{"formula": "α-cristobalite SiO2(101) with a single-silanol density of 4.9 nm⁻²", "case": "band of the antisymmetric C-H stretch of CH2 bonded to two C (2 modes per cell) at the reacting site after the step O-H* + SiMe3(NC4H8) → O-SiMe2(NC4H8)* + CH4, 1.6 nm² surface cell", "xc": "rev-vdW-DF2", "remark": "such values missed their lab check in r2SCAN+rVV10; the product may have lower forms", "harmonic wavenumber (intensity-weighted mean) [cm-1]": 3021}